CHGNet 0.3.0+D3(BJ) (machine-learned potential) run on Sr2Ca2SiGe (Imma), +1.5% biaxial strain in the (001) plane (remark: doubtful: it relaxed to a cell whose proportions differ from the given one's by over 8%) finished: atomic volume = 30.7 Å³/atom
DFT-r2SCAN run on NiPtBi₃ (P2₁/m, No. 11) finished: shortest Ni–neighbor distance in the first coordination shell = 2.586 Å, first-shell Ni bond distance (max.) = 2.876 Å
PBE0 run on AcLaTl₂Te₃Se (C2/m, No. 12), biaxially strained by +0.5% in the (001) plane finished: calculated minimum vertical band gap = 2.707 eV
SCAN run on Pb4SiGe3 (R3m) finished: E_form = 0.31 eV atom⁻¹
sX-LDA run on PbMoF₆ (P312, No. 149), uniaxially strained by -1.5% along [0001] finished: highest spin moment of any atom = 1.803 μB
optB86b-vdW run on WRu₆Si₅ (Cmmm, No. 65) finished: calculated electronic band gap = 0.00 eV
SOGGA run on AgSbH₆ (P4/mmm, No. 123), P4/mmm ordering, 67% unlike pairs finished: electronic DOS in a window of about ±0.4 eV centered on the Fermi energy = 0.138 states/eV per atom, ΔE vs. Fm3̄m order = 30.54 meV per atom
DFT-r2SCAN run on AlBiO₃ (C2/m, No. 12), biaxially strained by -2% in the (001) plane finished: unit-cell edge length a = 9.470 Å, cell length b = 3.792 Å, lattice constant c = 6.747 Å, theoretical density = 7.908 g cm⁻³, mean nearest-neighbor separation = 1.947 Å, shortest Al–neighbor distance in the first coordination shell = 1.903 Å; vs experiment: unstrained AlBiO3 (perovskite, R3c): density = 8.201 g/cm³ (from unit-cell volume)
DFT-PBEsol run on ZnPd₂In (Fm3̄m, No. 225) finished: electronic DOS in a window of about ±0.2 eV centered on the Fermi energy = 0.368 states/eV per atom, mean Fermi speed = 9.653 10⁵ m/s, isotropic shear modulus μ (Hill approximation) = 22.26 GPa, E_VRH = 63.66 GPa, elastic stiffness constant C11 = 154.9 GPa, elastic stiffness constant C12 = 149.9 GPa
r2SCAN0 run on Ta2Se5 (C2/c) (remark: doubtful) finished: calculated electronic band gap = 1.05 eV
DFT (LDA) run on CrRhAs (P6̄2m, No. 189), 120° spin configuration (remark: doubtful) finished: magnetic energy difference ΔE vs. the FM-start calculation = -77.51 meV per Cr atom
optPBE-vdW run on TaV₂Ge₂ (P4/mbm, No. 127) finished: atomic volume = 15.2 Å³/atom
GFN1-xTB (tight binding) run on CoNiSi2 (Pmc21) finished: atomic volume = 13.0 Å³/atom
DFT-HSE06 run on Sr₂Au₄AgSn₃ (P4̄m2, No. 115) finished: electronic DOS in a window of about ±0.2 eV centered on the Fermi energy = 0.302 states/eV per atom
DFT-PBEsol run on Sr₄ZnCdSi₄O₂S₁₂ (P4̄, No. 81), uniaxially strained by +2% along [100] (remark: doubtful) finished: reciprocal of the direction-averaged inverse hole effective mass = 1.201 m_0
DFT-PBEsol run on ZnHg₄SeTe₄ (Imm2, No. 44) finished: E_form = -0.20 eV atom⁻¹
r2SCAN+D3(BJ) run on FeTeCl₇ (P1, No. 1) finished: highest spin moment of any atom = 3.874 μB
rev-vdW-DF2 run on YClAt₂ (R3m, No. 160) finished: atomic volume = 35.8 Å³/atom
DFT-PBEsol run on VMo₂S₄ (C2/m, No. 12), uniaxially strained by -1.2% along [001] finished: unit-cell edge length a = 12.60 Å, cell length b = 3.152 Å, lattice constant c = 5.887 Å, theoretical density = 5.771 g cm⁻³, mean nearest-neighbor separation = 2.371 Å, shortest S–neighbor distance in the first coordination shell = 2.366 Å
DFT-HSE06 run on Sc₆In₂N (Fm3̄m, No. 225) finished: electronic DOS in a window of about ±0.2 eV centered on the Fermi energy = 0.729 states/eV per atom
MACE-MPA-0 (machine-learned potential) run on MnAu₂Al (Pmmm, No. 47) (remark: doubtful: it relaxed to a cell whose proportions differ from the given one's by over 8%) finished: Debye characteristic temperature from elastic data = 213.2 K
DFT (LDA) run on CsTlTcFCl₅ (P4₂mc, No. 105) finished: electronic DOS in a window of about ±0.4 eV centered on the Fermi energy = 0.879 states/eV per atom
SevenNet-0 (machine-learned potential) run on TaAg₈ (I4/mmm, No. 139) finished: bulk modulus B = 99 GPa
DFT-r2SCAN run on W₇O₆F₃₀ (R3̄, No. 148) finished: calculated electronic band gap = 3.60 eV